Calculated properties

thermal ALD of HfSi on Si-terminated HfSi(210) (axes b < c < a) from Hf(CH3O)(MeCp)2(CH3), then SiH4, doses: 10 Pa for 2 s then 100 Pa for 10 s, with 5 s purges / a mean-field microkinetic model on RPBE//rev-vdW-DF2 (worse than guessing on published processes) (remark: this model missed its lab check; the model has no sink for the precursor's carbon, so any that stays limits growth; no growth of HfSi; that may be false, as this functional puts deposition too far uphill) / net Hf loading per cycle at T = 400 °C: 0.00 atoms/nm² / net Si loading per cycle at T = 400 °C: 0.00 atoms/nm²